Y2MnRu3Si4 (space group #21) | PBEsol (remark: doubtful: it relaxed to a cell whose proportions differ from the given one's by over 8%) | energy of mixing from YMn2Si2 and YRu2Si2 in the I4/mmm structure 24.57 meV/atom | Poisson's ratio (Hill average) 0.283 | longitudinal speed of sound in a polycrystal 6.263 km/s | transverse speed of sound in a polycrystal 3.445 km/s | elastic Debye temperature 453.2 K